Li2CuP2 (I-4m2) by r²SCAN => r2SCAN square-wire resistivity ρ (w = 8 nm, T = 300 K) 28.8 μΩ·cm, phonon-limited mass resistivity at 300 K 40.1 μΩ cm g/cm³
Sr2As (R-3m) by r²SCAN => r2SCAN square-wire resistivity ρ (w = 8 nm, T = 300 K) 79.9 μΩ·cm
Rb6CdP (P3m1) by r²SCAN => r2SCAN square-wire resistivity ρ (w = 8 nm, T = 300 K) 21.1 μΩ·cm
YbGaAl (P6₃mc, hexagonal) by r²SCAN => r2SCAN square-wire resistivity ρ (w = 8 nm, T = 300 K) 38.6 μΩ·cm
Cr3Si-type Nb₃Sb by r²SCAN => r2SCAN square-wire resistivity ρ (w = 8 nm, T = 300 K) 104.3 μΩ·cm
HfSiTe (P4/nmm, tetragonal) by r²SCAN => r2SCAN square-wire resistivity ρ (w = 8 nm, T = 300 K) 30.1 μΩ·cm
ScRhAl₅ (P4/mmm, tetragonal) by r²SCAN => r2SCAN square-wire resistivity ρ (w = 8 nm, T = 300 K) 23.2 μΩ·cm
CeRhPN (P4/nmm, tetragonal) by r²SCAN => r2SCAN square-wire resistivity ρ (w = 8 nm, T = 300 K) 42.0 μΩ·cm
NiZnAs (F-43m, cubic) by r²SCAN => r2SCAN square-wire resistivity ρ (w = 8 nm, T = 300 K) 27.8 μΩ·cm
Sr₄IrPt₃P₄ (R3, rhombohedral) by r²SCAN => r2SCAN square-wire resistivity ρ (w = 8 nm, T = 300 K) 288.5 μΩ·cm
CaPd2B2C (I4/mmm) by r²SCAN => r2SCAN square-wire resistivity ρ (w = 8 nm, T = 300 K) 52.2 μΩ·cm
Li₂MgHg (Fm-3m, cubic) by r²SCAN => r2SCAN square-wire resistivity ρ (w = 8 nm, T = 300 K) 20.3 μΩ·cm
NiGa (P6/mmm, hexagonal) by r²SCAN => r2SCAN square-wire resistivity ρ (w = 8 nm, T = 300 K) 6.5 μΩ·cm
Mg2AlB6 (P6/mmm) by r²SCAN => r2SCAN square-wire resistivity ρ (w = 8 nm, T = 300 K) 14.5 μΩ·cm
KBa3Ge4 (Pmm2) by r²SCAN => r2SCAN square-wire resistivity ρ (w = 8 nm, T = 300 K) 62.8 μΩ·cm
beta-MgPd₃ (Pm-3m, cubic) by r²SCAN => r2SCAN square-wire resistivity ρ (w = 8 nm, T = 300 K) 20.1 μΩ·cm
HfTiTcB₂ (Pmc2₁, orthorhombic) by r²SCAN => r2SCAN square-wire resistivity ρ (w = 8 nm, T = 300 K) 18.0 μΩ·cm
HfSb (P6₃/mmc, hexagonal) by r²SCAN => r2SCAN square-wire resistivity ρ (w = 8 nm, T = 300 K) 25.6 μΩ·cm
TiBH (R-3m, rhombohedral) by r²SCAN => r2SCAN square-wire resistivity ρ (w = 8 nm, T = 300 K) 29.2 μΩ·cm
MgPt₂Be (P4/mmm, tetragonal) by r²SCAN => r2SCAN square-wire resistivity ρ (w = 8 nm, T = 300 K) 13.9 μΩ·cm
TiMoS2 (P-6m2) by r²SCAN => r2SCAN square-wire resistivity ρ (w = 8 nm, T = 300 K) 34.6 μΩ·cm
Sc₂AsSe (R-3m, rhombohedral) by r²SCAN => r2SCAN square-wire resistivity ρ (w = 8 nm, T = 300 K) 36.3 μΩ·cm, phonon-limited mass resistivity at 300 K 93.7 μΩ cm g/cm³
SrRhAs (P213) by r²SCAN => r2SCAN square-wire resistivity ρ (w = 8 nm, T = 300 K) 87.3 μΩ·cm
LaSi₂ (P6/mmm, hexagonal) by r²SCAN => r2SCAN square-wire resistivity ρ (w = 8 nm, T = 300 K) 33.0 μΩ·cm